{"formula": "tetragonal niobium trialuminide (NbAl3)", "sg": "I4/mmm, no. 139", "case": "Ca dopant on an Al site (Ca_Al), the lowest of the inequivalent sites, rich limits set by the pure elements or spontaneous vacancies, ignoring other compounds", "xc": "optB86b-vdW on r²SCAN geometries", "remark": "not checked against measurements", "solution energy of Ca under Nb-rich conditions, relative to bulk Ca [eV]": 1.64, "solution energy of Ca under Al-rich conditions, relative to bulk Ca [eV]": 2.20}
{"formula": "abstraction Al(CH3)3(g) + F(g) → Al(CH2)(CH3)2(g) + HF(g)", "xc": "r²SCAN-D4 on a saddle from the learned potential OrbMol-v2", "remark": "not checked against measurements; DFT didn't confirm this saddle", "TS electronic energy relative to isolated reactants (doublet surface) [kJ mol⁻¹]": -205.4}
{"formula": "Br-substituted ZnSe (F-43m, 1.56% Br occupancy on the Se site, 3.4×10²⁰ cm⁻³)", "case": "periodic array of neutral dopants, at the undoped r2SCAN lattice, no spin-orbit coupling", "xc": "DFT (r2SCAN)", "remark": "not checked against measurements", "folding-corrected band slope dE/dk at the Fermi surface relative to the undoped band's": 0.99, "spectral weight of the unfolded band at the Fermi surface [%]": 98, "Br contribution to the band at the Fermi level [%]": 1.1, "projected weight of the undoped band on the atom to be replaced, at the Fermi surface [%]": 0.9}
{"formula": "amorphous oxide with a metal composition of In:Ga:Zn = 3:2:1", "case": "Ga atom (bonded to 4 O; 3.72 Å from the defect) at an O vacancy (charge 0; the missing O was bonded to 2 In and 1 Ga; nearest metals In at 1.5 Å, In at 1.8 Å, Ga at 2.2 Å, In at 3.6 Å and Ga at 3.7 Å)", "xc": "DFT (r2SCAN)", "remark": "not checked against measurements; a learned potential made the glass; the structure isn't a minimum in HSE06; with the core hole its sign may differ", "Ga 1s binding energy shift in the initial-state approximation, relative to the Ga mean in the pristine film [eV]": -0.32, "Ga 1s BE shift (initial state only, same atom, defective minus pristine) [eV]": 0.15}
{"formula": "H2 adsorbed on Si-terminated PtSi(011) (axes b < a < c) precovered with 12.7 Pt per nm²", "case": "1.58 nm² cell", "xc": "optB88-vdW//rev-vdW-DF2", "remark": "the same calculation in rev-vdW-DF2 missed its lab check on clean surfaces; the surface itself rearranges; the layer rearranges into a lower form than its reference; it may split as it lands; an adsorbed state may be short-lived; the layer is metastable; it binds differently on the clean surface", "adsorption energy difference from the bare surface (positive if weaker) [eV]": 0.03}
{"formula": "Si(110) with one Si-H bond per outermost atom, of which 2.4 per nm² are converted to Si-F", "case": "recoil ejection of F from the surface, kick along the outward normal to the F atom, which has 1 F-Si bond to the surface and is outermost, 1.25 nm² cell at 0 K, one trajectory after a recoil of 7.028 eV", "xc": "r²SCAN molecular dynamics", "peak restoring force on F [eV/Å]": 3.57, "F rise at F_max [Å]": 0.54, "ejection angle from the surface normal as the F clears the surface [degrees]": 27, "surface-parallel component of the F kinetic energy at escape [eV]": 0.20, "lattice kinetic energy as the departing F atom clears the slab [eV]": 0.33, "largest substrate-atom displacement u_max at the instant the emitted F gets clear [Å]": 0.51}
{"formula": "OH-terminated α-cristobalite SiO2(101) with 4.9 single Si-OH groups per nm²", "case": "band of the Si-O stretch of OH bonded to Si (mixed with the motion of the slab's own bonds; the higher in wavenumber of 2 such; one mode per cell) at the reacting site before the step O-HfCl3* + H2O2 → O-HfCl2(OOH)* + HCl (earlier: HfCl4 binds at O-H and loses Cl as HCl), 1.6 nm² cell", "xc": "r²SCAN+rVV10", "average interatomic distance in the bonds that stretch [Å]": 1.612, "bond-parallel Cartesian force constant k∥ between the two bonded atoms [eV/Å²]": 29.6, "participation of the named motion in the band [%]": 76}
{"formula": "HfZrO4", "sg": "Pc", "case": "Al on Zr's site next to Al on Zr's site, polar orthorhombic phase, Hf and Zr in alternate (001) planes, charge -1, spin 1/2, about C1 symmetry, nucleus: O with 1 Al at 1.86 Å, 1 Hf at 2.14 Å and 1 Zr at 2.29 Å, 2.85 Å from the atom with the most spin", "xc": "hybrid DFT (HSE06)", "remark": "this charge is never the stable one", "¹⁷O Fermi contact term [MHz]": -6.33, "axial component of the ¹⁷O hyperfine tensor, (A∥ − A_iso)/2 [MHz]": -5.75, "¹⁷O NQCC [MHz]": 2.58, "ηQ": 0.88, "net unpaired spin inside the atomic Voronoi polyhedron [electrons]": 0.031, "net s-electron spin within the atom's projector augmented-wave sphere [electrons]": 0.001}
{"formula": "elementary step NbCl5* → NbCl4* + Cl* on the Cl-precovered (7.8 per nm²) Si-terminated NbSi2(10-12) surface", "case": "1.53 nm² cell", "xc": "harmonic transition-state theory on optB88-vdW//rev-vdW-DF2", "remark": "the same calculation in rev-vdW-DF2 missed its lab check on clean surfaces' barriers; the surface itself rearranges; the layer has a lower arrangement that the search missed; the saddle has no imaginary mode on a rigid slab; the layer rearranges into a higher form than its reference, and a lower one may exist; may be too fast, as any rise to the separated fragments isn't counted", "log10 k_fwd (s⁻¹) at 200 °C": -17.8, "log10 k_fwd (s⁻¹) at 300 °C": -12.9, "log10 k_fwd (s⁻¹) at 400 °C": -9.6}
{"formula": "Cl_O in amorphous Ga-Zn oxide (Ga:Zn = 1:5)", "xc": "DFT (r2SCAN)", "remark": "a learned potential made the glass; not checked against measurements", "standard deviation over sites of the Fermi level, counted upwards from the conduction band minimum, at which the ion takes two electrons and parts into a neutral O vacancy and a distant ion (charge +1) [eV]": 0.32}
{"formula": "SiCl3F* on NiSi(010) (Ni/Si termination, cell with b < a < c)", "xc": "detailed balance with unit sticking on optB88-vdW//rev-vdW-DF2", "remark": "the same calculation in rev-vdW-DF2 missed its lab check on binding energies", "log10 of the desorption rate constant in s⁻¹ at 200 °C": 11.5, "log10 of the desorption rate constant in s⁻¹ at 300 °C": 12.2, "log10 of the desorption rate constant in s⁻¹ at 400 °C": 12.7}
{"formula": "interstitial O defect in the near-interface region of an amorphous Al2O3/monolayer MoS2 stack", "case": "5.5 Å into the amorphous Al2O3 from interface 1, bonded to 2 Al + 1 O at charge +1, bonded to 3 Al at charge -2", "xc": "HSE06+D3(BJ)", "remark": "one site in one model; its depth differs with its charge; this method missed its lab check", "effective U for charge state 0 [eV]": 1.12}
{"formula": "cubic platinum dialuminide (PtAl2)", "sg": "Fm-3m, no. 225", "case": "vacancy-mediated migration of Hf, on Al's site, paired with a vacancy of Al", "xc": "DFT (r2SCAN)", "remark": "not checked against measurements", "binding energy of the solute–vacancy pair (positive values mean binding) [eV]": 0.20}
{"formula": "2H-phase MoSe2 (P63/mmc) with 4.17% Ti-for-Mo substitution (dopant concentration 6.7×10²⁰ cm⁻³)", "case": "bulk layered crystal, periodic array of neutral dopants, at the undoped r2SCAN+rVV10 lattice, no spin-orbit coupling", "xc": "HSE06 on r²SCAN+rVV10 geometries", "remark": "not checked against measurements; its carriers are neither clearly free nor bound; the valence band edge is ill-defined", "shift of the lowest VBM sublevel (doped − undoped) [eV]": -0.484, "spectral weight carried by the lowest component of the split valence band maximum [%]": 20, "doping shift ΔEv of the second-lowest-energy component of the split VB edge [eV]": 0.252, "spectral weight w of the second-lowest-lying state split from the VB edge [%]": 78}
{"formula": "zircon (ZrSiO4)", "case": "N dopant on an O site (N_O), net spin 1 μB at charge 0 and 0 μB at charge -1", "xc": "DFT (r2SCAN)", "remark": "such values missed their lab check", "E_rel (q = 0, from the q = -1 geometry) [eV]": 1.11, "Huang–Rhys factor in charge state 0, starting from the geometry of charge state -1": 23, "1D effective phonon energy ħΩ, charge 0, 0/-1 CCD [meV]": 41, "E_rel (q = -1, from the q = 0 geometry) [eV]": 1.15, "Huang–Rhys factor in charge state -1, starting from the geometry of charge state 0": 22, "1D effective phonon energy ħΩ, charge -1, 0/-1 CCD [meV]": 44}
{"formula": "β-gallium sesquioxide", "case": "Hf dopant on a Ga site next to an O vacancy (Hf_Ga–V_O), on the Ga site with 6 O neighbours at a mean 2.00 Å and the O site with 4 Ga neighbours at a mean 2.01 Å, net spin 1 μB at charge +2 and 0 μB at charge +1, in a metastable form at charge +2 and +1", "xc": "DD-r²SCAN", "remark": "one charge is never the lowest (negative U); the pair isn't bound at some charges; the host also self-traps holes; such values missed their lab check", "free-to-bound emission linewidth at 0 K (hole capture in charge state +1) [eV]": 0.51}
{"formula": "clean (100) surface of tungsten", "case": "one impact of a neutral 25 eV He atom, incident along the normal, on a line that passes 0.93 Å from W at the top and 1.44 Å from W 1.5 Å below the top, slab at 0 K", "xc": "r²SCAN molecular dynamics", "remark": "one trajectory, not a mean", "max. He depth relative to the highest host atom (positive below, negative above) [Å]": 5.47, "distance of closest approach between the projectile and any W atom [Å]": 1.04, "maximum W recoil energy in the slab [eV]": 1.73}
{"formula": "CH2NCCH adsorbed on Al/Cu-terminated θ-CuAl2(101)", "xc": "detailed balance with unit sticking on rev-vdW-DF2", "remark": "this method missed its lab check on binding energies", "log10 of the desorption rate constant in s⁻¹ at 200 °C": -8.4, "log10 of the desorption rate constant in s⁻¹ at 300 °C": -3.7, "log10 of the desorption rate constant in s⁻¹ at 400 °C": -0.4}
{"formula": "Cu_1 on clean IrO2(110)", "case": "unreacted with the surface", "xc": "DFT-PBEsol", "remark": "the same calculation in r2SCAN+rVV10 missed its lab check; may include a change of the surface itself; the thin slab distorts", "adsorption energy relative to the isolated gas-phase atom (positive = exothermic) [eV]": 3.15}
{"formula": "•Si≡Si3 defect near the HfSiO4/Si(001) interface", "case": "0.6 Å into the Si from interface 1, the upper (001) face of Si against HfSiO4, total charge 0, reaction: among the atoms of Si• + HCl, a step that breaks Cl-H and forms Si-H", "xc": "RPBE", "remark": "one path at one site in one model; a more direct path may be much lower; not checked against measurements", "apparent activation energy relative to the separated neutral dangling bond and gas-phase HCl [eV]": 1.34}
{"formula": "amorphous indium-zinc oxide (2:1 In:Zn)", "case": "Zn atom (bonded to 5 O; to 4 O without the defect; 3.02 Å from the defect) at interstitial H (charge +1; as a hydroxyl; nearest metals Zn at 2.4 Å, In at 2.6 Å, In at 2.7 Å, In at 2.7 Å and Zn at 3.0 Å)", "xc": "DFT (r2SCAN)", "remark": "such values missed their lab check; a learned potential made the glass; includes a lasting rearrangement of the glass", "C_Q(⁶⁷Zn) [MHz]": -30.1, "asymmetry parameter η of the electric field gradient tensor": 0.79}
{"formula": "cubic ordered Ga0.25Al0.75P", "sg": "P-43m, no. 215", "case": "Rh dopant on a Ga site (Rh_Ga), an ordered alloy", "xc": "DFT (r2SCAN)", "distance between Rh and its nearest neighbor P in the +2 charge state [Å]": 2.29, "Rh dopant offset from the lattice site at q = +2 [Å]": 0.02, "distance between Rh and its nearest neighbor P in the +1 charge state [Å]": 2.30, "Rh dopant offset from the lattice site at q = +1 [Å]": 0.07, "distance between Rh and its nearest neighbor P in the -1 charge state [Å]": 2.36, "Rh dopant offset from the lattice site at q = -1 [Å]": 0.00}
{"formula": "rearranged amorphous Al2O3 with F", "case": "recoil ejection of F from the surface, kick along the outward normal to the F atom, which has 2 F-Al bonds to the surface and lies 1.58 Å below the highest atom, 1.11 nm² cell at 0 K", "xc": "r²SCAN molecular dynamics", "remark": "not checked against measurements; a learned potential made the glass; from the kinematics of one elastic head-on hit from behind, so not a sputtering threshold", "lowest helium ion kinetic energy that can impart the threshold recoil [eV]": 15.9, "lowest neon ion kinetic energy that can impart the threshold recoil [eV]": 9.13, "lowest argon ion kinetic energy that can impart the threshold recoil [eV]": 10.4, "lowest krypton ion kinetic energy that can impart the threshold recoil [eV]": 15.1, "lowest xenon ion kinetic energy that can impart the threshold recoil [eV]": 20.6, "lowest primary electron energy able to impart the threshold recoil [keV]": 73.6}
{"formula": "wurtzite AlN with Sr on 12.5% of the cation sites and Sn on 12.5% of the cation sites", "case": "stress-free, one quasi-random Al36Sr6Sn6N48 cell, uniform polarization reversal through the layered hexagonal structure", "xc": "DFT (LDA)", "remark": "the same calculation in r2SCAN+rVV10 missed its lab check; real films switch at far lower fields", "Ec,int from the path's maximum slope, forward direction [MV/cm]": 37.6, "homogeneous-switching coercive field from the path's steepest slope, backward [MV/cm]": 39.2}
{"formula": "reaction Sc(acac)3(g) + 11/2 Si2Cl6(g) + 1/2 H2(g) → ScSi(s) + 10 SiCl2(g) + 9/2 C2H2(g) + 6 CO(g) + 13 HCl(g)", "case": "acac: acetylacetonate", "xc": "RPBE//rev-vdW-DF2", "remark": "this method missed its lab check, putting depositions too far uphill", "reaction energy from total electronic energies [eV]": 43.30, "ΔG_rxn (200 °C, each gas at 1 bar) [eV]": 20.70, "ΔG_rxn (300 °C, each gas at 1 bar) [eV]": 16.57, "ΔG_rxn (400 °C, each gas at 1 bar) [eV]": 12.46}
{"formula": "aqueous cleavage of the Si-O bond of SiF-O at a bridgehead of the cage Si(OSiH2O)3SiH (a cluster model of SiO2) by F⁻", "case": "3 further explicit waters, etchant at 1 mol/L, associative path", "xc": "LC-ωPBE-D3(BJ)/SMD//B3LYP-D4", "remark": "this method missed its lab check", "Gibbs free energy of the reactant complex relative to the separated reactants at 25 °C [kJ mol⁻¹]": 42.9, "G(TS1) − G(separated reactants) for Si–F formation at 25 °C [kJ mol⁻¹]": 47.7, "relative Gibbs energy of the intermediate adduct (25 °C, separated reactants taken as zero) [kJ mol⁻¹]": 16.0, "G(TS2) − G(separated reactants) for the Si–O bond-breaking step at 25 °C [kJ mol⁻¹]": 61.4, "ΔG(separated reactants → product complex) at 25 °C [kJ mol⁻¹]": 4.5}
{"formula": "bare Cu2O(111)", "case": "N atom (bonded to 2 C and Hf) of intact adsorbed HfCp(NMe2)3, coverage 0.81 per nm²", "xc": "HSE06 ΔSCF on r²SCAN+rVV10 geometries", "remark": "not checked against measurements; another termination may be more stable; the surface is metastable, as it has a lower form; partly dissociated, with a bond stretched by over 18%", "core-level shift of N 1s, referenced to N bonded to 2 C and Hf in isolated HfCp(NMe2)3, mean of 3 such atoms [eV]": 0.11}
{"formula": "As on Ga's site with added H near the interface of Al2O3 on cation-terminated In0.5Ga0.5As(001)", "case": "3.1 Å into the In0.5Ga0.5As from interface 1, the upper cation-terminated (001) face of In0.5Ga0.5As against Al2O3", "xc": "DFT (r2SCAN)", "remark": "one site in one model; the passivant doesn't stay bonded at the defect; not checked against measurements", "passivation reaction energy relative to H2 molecules, with the Fermi level at In0.5Ga0.5As midgap (negative if exothermic) [eV]": 0.23}
{"formula": "rutile-structured GeO2 (110) surface without adsorbates", "case": "etch step *OH + *OH → *O + H2O(g) (H2O forming from OH and a neighbouring OH; once the site has reacted with 2 HF), 1.07 nm² cell", "xc": "HSE06-D3(BJ)//r²SCAN+rVV10", "remark": "not checked against measurements; sensitive to the slab's thickness; the initial surface may have a lower form", "reaction energy to separated products [eV]": 3.23, "energy change to the adsorbed products prior to desorption [eV]": 1.39}
{"formula": "amorphous gallium-zinc oxide (5:1 Ga:Zn)", "case": "O atom (bonded to 4 Ga; 3.65 Å from the defect) at interstitial H (charge +1; as a hydroxyl; nearest metals Ga at 2.3 Å, Ga at 2.8 Å, Ga at 2.9 Å, Zn at 2.9 Å and Ga at 3.1 Å)", "xc": "LAK on r²SCAN geometries", "remark": "such values missed their lab check; a learned potential made the glass", "C_Q (e²qQ/h) of ¹⁷O [MHz]": 3.10}
{"formula": "gaseous CoCl2(OMe2)", "case": "name: dichloro(dimethyl ether)cobalt", "xc": "G0W0@ωB97X-D3(BJ)//ωB97X-D3(BJ)", "remark": "not checked against measurements", "ionisation energy of occupied level 1, counted from the highest, degenerate levels grouped [eV]": 10.1, "ionisation energy of occupied level 2, counted from the highest, degenerate levels grouped [eV]": 10.4, "ionisation energy of occupied level 3, counted from the highest, degenerate levels grouped [eV]": 10.6, "ionisation energy of occupied level 4, counted from the highest, degenerate levels grouped [eV]": 10.7, "ionisation energy of occupied level 5, counted from the highest, degenerate levels grouped [eV]": 10.8, "ionisation energy of occupied level 6, counted from the highest, degenerate levels grouped [eV]": 11.2}
{"formula": "tetragonal rutile tin(IV) oxide", "case": "F dopant on an O site next to a Zn dopant on a Sn site (F_O–Zn_Sn), charge 0, spin 1/2, about Cs symmetry, nucleus: Sn with 6 O at 2.06 to 2.07 Å, 4.81 Å from the atom with the most spin, mean of 2 alike", "xc": "DD-PBE0 on HSE06 geometries", "remark": "the isotropic part lacks core polarization", "¹¹⁹Sn isotropic hyperfine parameter [MHz]": 11.9, "axial component b of the tin-119 hyperfine tensor (A∥ = A_iso + 2b) [MHz]": -0.81}